cubic CaRhP [P213, #198]
functional: SevenNet-0 (machine-learned potential)
modulus of rigidity (Hill average): 8.71 GPa
modulus of elasticity (Hill average): 25.32 GPa
elastic tensor component C11: 94.74 GPa
elastic tensor component C12: 87.50 GPa
elastic tensor component C44: 15.47 GPa
Hill-averaged Poisson ratio: 0.453

(11-20)-oriented layered LiRhO2 surface, 6.1 Å film
functional: DFT-HSE06
calculated min. direct gap: 1.318 eV

(010)-oriented monoclinic BaAsF surface [C2/m, #12], 8.9 Å film
functional: DFT-PBEsol
surface energy: 0.37 J/m²

L21 NbNi2Sn
functional: GAM
remark: doubtful: it includes the strain energy of another functional's geometry
E_form: -0.32 eV atom⁻¹